Calculated properties

| crystal | symmetry | system | method | remark | result |
|---|---|---|---|---|---|
| Ti-V compound Ti$_{3}$V | Cmcm, orthorhombic | - | PET-OMAD-S (machine-learned potential) | - | E$_{form}$ 0.1 eV per atom |
| Sc-Mn-Au compound ScMnAu$_{4}$ | P4/mmm, tetragonal | - | r2SCAN | - | average volume per atom 18 Å^3/atom |
| Y-Sc-Cu-Ga compound YScCu$_{2}$Ga$_{2}$ | P-3m1, trigonal | at 3 GPa | r2SCAN | without LO-TO splitting | highest-frequency Γ mode without LO–TO splitting 254 cm⁻¹ |
| V-Fe-Co-In compound VFeCoIn | F-43m, cubic | - | SevenNet-l3i5 (machine-learned potential) | not the ground state | average volume per atom 14 Å^3/atom |